Simulation summary

* CdClI, Br at the Cl position in a sheet, 1 out of 12: r2SCAN meta-GGA electron affinity 3.37 eV
* AlGa3B4N8 [Cm, monoclinic], neutral Ga on the B site (site 2 of 3), supercell size: 32 atoms, reference: pure elements: r2SCAN-L (remark: doubtful: it includes the strain energy of another functional's geometry) energy of formation 1.79 eV
* Au2Cu2SnBi [I4mm]: MACE-MPA-0 (machine-learned potential) heat of formation -0.04 eV/atom
* AlPtSc [Pnma, orthorhombic], neutral Al self-interstitial, supercell size: 24 atoms, reference: pure elements: rSCAN (remark: doubtful: it includes the strain energy of another functional's geometry) energy of formation 2.03 eV